DFT results

## Zr5Nb3 (P4/mmm)
r²SCAN+D3(BJ)-ATM results
density of states within about 0.2 eV of the Fermi level: 1.681 states/eV per atom

## Cu2CdSnSeTe3 (Cm), +1.5% uniaxial strain along [010]
AM05 results
density of states within about 0.2 eV of the Fermi level: 0.050 states/eV per atom

## cubic VW (No. 221)
LAK results
density of states within about 0.2 eV of the Fermi level: 0.880 states/eV per atom
mean Fermi velocity: 5.391 10⁵ m/s
Drude plasma energy (mean over directions): 7.453 eV
resistivity times mean free path, ρλ (mean over directions): 5.777 10⁻¹⁶ Ω m²

## TaCu2 (P6/mmm)
rSCAN results
density of states within about 0.2 eV of the Fermi level: 0.316 states/eV per atom
mean Fermi velocity: 5.439 10⁵ m/s